crystal  space group  case  functional  result
tetragonal LaAg<sub>4</sub>Al<sub>2</sub>  I4/mmm, No. 139  -  r2SCAN  density of states within about 0.2 eV of the Fermi level 0.396 states/eV per atom
tetragonal Ti<sub>8</sub>Ge  I4/mmm, No. 139  +2% uniaxial strain along [110]  v2-sregTM  density of states within about 0.2 eV of the Fermi level 1.236 states/eV per atom
hexagonal Mn<sub>5</sub>Ru  P-62m, No. 189  -  r2SCAN  density of states within about 0.2 eV of the Fermi level 1.211 states/eV per atom
Ti5Mo4  P-3m1  -1.2% biaxial strain in the (10-10) plane  r2SCAN  density of states within about 0.2 eV of the Fermi level 1.073 states/eV per atom; energy relative to the unstrained cell 3.489 meV/atom; mean in-plane stress, positive in tension -2.936 GPa